Simulation summary

| Compound | Case | Theory | Remark | Largest harmonic wavenumber of the hydrogen vibrations [cm-1] | net Bader charge of H [e] |
|---|---|---|---|---|---|
| H_i defect in amorphous In-Zn oxide, cation ratio In:Zn = 1:2 | -1 charge state, H–Zn bond lengths 1.60 Å and 1.70 Å, shortest H···O distance 2.73 Å | r2SCAN | a learned potential made the glass; this method's wavenumbers just missed their lab check | 1582 | -0.38 |